crystal; space group; system; theory; result
PdFeOTe; P4/nmm, tetragonal; -1.5% uniaxial strain along [110]; PBEsol+DMFT; "max. long-lived d moment (PM state) 3.078 μB; max. instantaneous d moment 3.227 μB"
Na3BiS4; I-43m; -; DFT (PBEsol); volume per atom 23 Å³/atom